First-principles data

According to DFT-HSE06, K4SnO4 in P-1 has a lattice thermal conductivity along the most conductive direction at 300 K from the Boltzmann transport equation with HSE06 of 1.44 W m⁻¹ K⁻¹.
According to r2SCAN+rVV10, orthorhombic HgMg$_2$Te$_3$ in Imm2, No. 44 has a ΔE$_f$ of -0.73 eV atom⁻¹.
According to r2SCAN+rVV10, trigonal BiInTe in P3m1, No. 156 has a net magnetization of 0.00 μB/atom.
At the r2SCAN linear response level, cubic MnNi$_7$ in Fm-3m, No. 225 (transition: Curie) shows a T$_C$^MFA (linear response) of 1140 K, a Weiss constant θ from linear-response J$_{ij}$ of 1140 K and an energy width of the spin-wave dispersion from a linear-response (LR) calculation of 83 meV.
According to DFT-r2SCAN, orthorhombic Al$_2$InN$_3$ in Cmc2$_1$, No. 36 has a total (electronic + ionic) dielectric constant of 9.7.
According to phonons alone in PBEsol, with the spins held in order, at 300 K, orthorhombic Fe$_5$Ir$_3$ in Cmmm, No. 65 has an electron mean free path due to electron-phonon scattering at 300 K of 5.1 nm and an intrinsic (phonon-limited) resistivity ρ at 300 K of 25.12 μΩ·cm.
According to r2SCAN+D4, a (110) slab of orthorhombic GeTe in Cmcm, No. 63 has an E$_{surf}$ of 0.25 J m⁻².
At the G0W0@r2SCAN, with spin-orbit coupling where it matters, at 300 K level, orthorhombic CaSnSr in Pnma, No. 62 shows a p-type DOS effective mass m$_d$* at the G₀W₀ level of 0.79 mₑ.
At the DFT-r2SCAN level, PbTi2O6 in C2/m shows a high-frequency dielectric constant ε$_∞$ (r2SCAN) of 6.50.
At the DFT-r2SCAN level, a (131) slab of monoclinic As$_2$La$_3$Te in C2/m, No. 12 shows an electron work function of 2.93 eV.
According to G0W0@r2SCAN, cubic Ge$_4$O$_{12}$Sr$_3$ in Im-3m, No. 229 has a G0W0 band narrowing at the Fermi level (r2SCAN starting point) of 9 %, an occupied quasiparticle bandwidth from one-shot GW on r2SCAN of 12.18 eV and a G_0W_0(r²SCAN) QP spectral weight Z at the Fermi energy of 0.48.
According to r2SCAN+U, Ba2NiTeO6 in Fm-3m has a net magnetization of 0.00 μB/atom.
According to strained cells' stresses (r2SCAN+rVV10), CuGaTeS in Cc (temperature: 600, bands: hse06, carriers: electrons, doping: 19) has a longitudinal elastic modulus (AMSET input) of 115 GPa.
According to DFT-HSE06, rhombohedral Be$_3$CdS$_4$ in R3m, No. 160 has a calculated smallest direct band-gap energy E$_g$,dir of 3.05 eV.
According to HSE06 with spin-orbit coupling, rhombohedral Ba$_2$I$_2$Te in R-3m, No. 166 has an E$_{inv}$ (HSE06, negative for inverted bands) of 3.46 eV, a HSE06+SOC band gap of 3.04 eV and a HSE06 topologically non-trivial gap of 0.00 eV.
At the DFT-r2SCAN level, monoclinic Ir$_3$Si$_5$ in P2$_1$/c, No. 14 shows a compression modulus of 203 GPa.
According to Meep, on r2SCAN+U with the gap of HSE06, trigonal CrO$_8$STi in P3, No. 143 has a wire grid polarizer contrast ratio at 365 nm of 2.3 dB and a wire-grid transmission for the passed polarisation at 365 nm of 92 %.
According to r2SCAN+rVV10 with independent particles and r2SCAN+rVV10's gap, where absorption reaches 1 per μm, spinel ZnIn2O4 in Fd-3m (gap: own, wavelength: 589, thickness: 500) (remark: 0.48 eV above the gap) has an absorption onset (α = 1 μm⁻¹) of 2.40 eV.
According to DFT-HSE06, orthorhombic AsCuMg in Pnma, No. 62 has a calculated smallest direct band-gap energy E$_g$,dir of 0.57 eV.
At the r2SCAN with independent particles and r2SCAN's gap, at long wavelengths level, cubic CsO$_3$Pa in Pm-3m, No. 221 (gap: own, wavelength: 589, thickness: 500) shows a zero-frequency IPA refractive index n(0) of 2.16 and a Δn(ω→0) in the IPA of 0.000.
According to DFT-HSE06, Cd3ZnO4 in Pmn21 has a ΔE$_f$ of -1.14 eV atom⁻¹.
According to DFT-r2SCAN, a (12-32) slab of rhombohedral Al$_{13}$Fe$_3$ in R3c, No. 161 (spin polarisation off) has an E$_{surf}$ of 1.50 J m⁻².
According to the Boltzmann equation for a metal (on r2SCAN's electron-phonon coupling, with PBEsol's spin-orbit correction), Sc2TaB6 in P6/mmm has an electron mean free path λ at 300 K (r2SCAN, with any SOC correction) of 19.8 nm, a resistivity due to phonon scattering at 300 K, calculated with the r2SCAN functional and any correction for spin-orbit interaction of 7.98 μΩ·cm, a r2SCAN resistivity of a square wire of width 8 nm at 300 K, including any spin-orbit correction of 21.9 μΩ·cm, an electron transport relaxation time τ$_{tr}$ at 300 K (Drude model, r2SCAN, incl. any SOC correction) of 24.1 fs, a ρ$_{max}$/ρ$_{min}$ over crystal directions of 1.20 and a smallest principal value of the phonon-limited resistivity tensor at 300 K of 7.54 μΩ·cm.
According to r2SCANh, Ba2InNbO6 in Fm-3m has a calculated smallest direct band-gap energy E$_g$,dir of 4.99 eV, a calculated E$_{gap}$ with SO coupling of 4.94 eV, a ρ of 6.76 g/cm³ and a decomposition energy (negative if stable) of -65 meV atom⁻¹.
At the r2SCAN+U with independent particles and r2SCAN+U's gap level, SrCu2O3 in Cmmm shows an independent-particle electronic dielectric constant of 6.00, an α at λ = 589 nm of 29.03 per μm and a maximum theoretical power conversion efficiency (PCE) of a solar absorber layer 30 nm thick of 13.6 %.
At the DFT-HSE06 level, BaNiTeO6 in P312 shows a maximum phonon frequency ω$_{max}$ at Γ (HSE06, no NAC) of 718 cm⁻¹, a HSE06 integrated intensity of the strongest infrared band of 2800 km/mol per formula unit, a ΣI_IR/V (all modes, HSE06) of 40.55 km/mol per Å³, a HSE06 intensity of the strongest IR band as a share of the total IR intensity of 54 % and a strongest IR-active phonon frequency from the HSE06 hybrid functional of 522 cm⁻¹.
According to DFT-r2SCAN, BaZnGeSe4 in Ama2 has a V/N of 29.4 A^3/atom.
According to r2SCAN+rVV10, monoclinic S$_2$Sb$_3$Te$_2$ in C2/m, No. 12 has a transport spin polarization (negative if minority spins dominate) of 0.00 %, a v$_F$ (rms) of 8.21 10⁵ m/s, a lowest plasma frequency ω$_p$ along any direction of 1.51 eV, a resistivity–MFP product of 29.8 10⁻¹⁶ Ω m², a ρ$_{0λ}$ along the optimal transport axis of 15.8 10⁻¹⁶ Ω m² and a worst-axis ρλ product of 128.1 10⁻¹⁶ Ω m².
According to r2SCAN+rVV10, Ag2In2SiSe6 in Cc has a net magnetization of 0.00 μB/atom.
At the DFT-r2SCAN level, monoclinic La$_4$N$_5$Zr in C2/m, No. 12 shows a net magnetization of 0.00 μB/atom.
At the DFT-r2SCAN level, orthorhombic CoSiW in Pnma, No. 62 shows a V/N of 12.4 A^3/atom.
At the r2SCAN+rVV10 level, a (010) slab of triclinic Cu$_2$GeS$_3$TeZn in P1, No. 1 shows an E$_{surf}$ of 0.59 J m⁻².